Computed values

According to rev-vdW-DF2, Mo(PhMe) adsorbed on Mo(110) precovered with 9.1 O per nm² (surface cell area 1.75 nm²) has a shortest bond from adsorbate Mo to surface Mo of 2.71 Å, a max. Mo-C bond length (adsorbate) of 2.39 Å and a maximum C-C bond length within the adsorbate of 1.50 Å.